First-principles data

Formula	Space group	Functional	Result
K2PtC2	P-3m1	DFT (r2SCAN)	mean Bader charge (K) 0.80 e; mean Bader charge (Pt) -0.38 e; mean Bader charge (C) -0.61 e
NH<sub>4</sub>GdP<sub>4</sub>O<sub>12</sub>	C2/c	DFT (r2SCAN)	nearest neighbours (N–H) 1.03 Å; nearest neighbours (P–O) 1.48 Å; nearest neighbours (Gd–O) 2.36 Å
RbBeScSe<sub>3</sub>	Cmcm	r2SCAN+rVV10	distance to the next valence band 0.17 eV
Nb<sub>2</sub>Ge	I4/mmm	DFT (r2SCAN)	absorption of a small sphere in water (400 to 700 nm) 14 μm²/μm³; absorption of a small sphere in water (700 to 1350 nm) 4.4 μm²/μm³